DFT results

We ran PET-OMAD-S (machine-learned potential) on a neutral Ag-site vacancy in AgAu4Y (space group F-43m, #216) (24-atom simulation cell, with respect to the elemental phases) and found that its formation enthalpy is 0.9 eV.

When CdPbTe2 (space group R-3m, #166) is calculated with MACE-MPA-0 (machine-learned potential), the G_Hill is 16.04 GPa, the E_Hill is 42.69 GPa, the single-crystal elastic constant C11 is 62.20 GPa, the single-crystal elastic constant C12 is 34.01 GPa, the single-crystal elastic constant C13 is 30.85 GPa and the single-crystal elastic constant C33 is 62.29 GPa.